Calculated properties

r2SCAN gives neutral Va_O in Ba2V2O7 (#2) (oxygen chemical potential at its upper limit) an E_f of 4.9 eV.

r2SCAN+rVV10 gives Ag_i in PbZn5BeIn8Se20 (#82) (remark: may include the filling of a band) a binding energy of an extra silver atom to the host lattice of 0.05 eV.

HSE06 predicts that Ca2As2O7 (Fd-3m) has a formation energy from the elements of -1.9 eV/atom.

r2SCAN predicts that Eu3GaO (I4/mcm) has an E(lowest non-FM order) − E(FM) of -21 meV per magnetic atom.